DFT results

amorphous InZnO_x (In/Zn = 2/1), H on metal at an O vacancy holding two H (charge 0) by HSE06 on r²SCAN geometries (remark: such values missed their lab check, which had only other elements; a learned potential made the glass; some sites aren't minima in HSE06; some sites include a lasting rearrangement of the glass) -> unsigned quadrupolar coupling C_Q of the ²H nucleus, average of 16 sites 0.057 MHz, smallest absolute ²H quadrupole coupling constant C_Q among 16 sites 0.035 MHz, ²H nuclear quadrupole coupling constant C_Q (absolute value, maximum over 16 sites) 0.079 MHz, site-to-site variation in the absolute ²H quadrupole coupling constant C_Q (1σ, 16 sites) 0.012 MHz, average of abs(C_Q) for hydrogen-2 over the 10 sites where it is bound to 2 In 0.054 MHz, average of abs(C_Q) for hydrogen-2 over the 3 sites where it is bound to 1 In and 1 Zn 0.067 MHz
amorphous In-Ga-Zn oxide (In:Ga:Zn = 1:4:1), H on metal at interstitial H (charge -1) by HSE06 on r²SCAN geometries (remark: such values missed their lab check, which had only other elements; a learned potential made the glass; some sites include a lasting rearrangement of the glass; most sites probably have a lower form) -> unsigned quadrupolar coupling C_Q of the ²H nucleus, average of 32 sites 0.069 MHz, smallest absolute ²H quadrupole coupling constant C_Q among 32 sites 0.032 MHz, ²H nuclear quadrupole coupling constant C_Q (absolute value, maximum over 32 sites) 0.119 MHz, site-to-site variation in the absolute ²H quadrupole coupling constant C_Q (1σ, 32 sites) 0.022 MHz, average of abs(C_Q) for hydrogen-2 over the 6 sites where it is bound to 1 Ga 0.076 MHz, average of abs(C_Q) for hydrogen-2 over the 7 sites where it is bound to 2 Ga 0.092 MHz
amorphous InGaO_x (In/Ga = 1/5), H on metal at an O vacancy holding one H (charge -1; with two electrons trapped on metals) by r²SCAN (remark: such values missed their lab check, which had only other elements; a learned potential made the glass; some sites may ionize in a larger cell; some sites aren't minima in HSE06; some sites include a lasting rearrangement of the glass; most sites are probably less stable than at charge +1) -> average of abs(C_Q) for hydrogen-2 over the 8 sites where it is bound to 1 In and 1 Ga 0.071 MHz
amorphous InGaZnO4, hydroxyl's H at interstitial H (charge +1) by HSE06 on r²SCAN geometries (remark: such values missed their lab check, which had only other elements; a learned potential made the glass; some sites aren't minima in HSE06; some sites include a lasting rearrangement of the glass) -> unsigned quadrupolar coupling C_Q of the ²H nucleus, average of the 12 sites where its oxygen atom has bonds to 1 In and 2 Zn 0.242 MHz